Calculated properties

InGa$_{3}$SeS$_{3}$ (P3m1) by rev-vdW-DF2 -> net magnetic moment 0.00 μB/atom
Dion–Jacobson CsBa$_{2}$Nb$_{3}$O$_{10}$ by DFT-r2SCAN -> net magnetic moment 0.00 μB/atom
NiPo (P6$_{3}$/mmc) by DFT-r2SCAN -> net magnetic moment 0.00 μB/atom
HfPd2 (I4/mmm) by DFT-r2SCAN -> net magnetic moment 0.00 μB/atom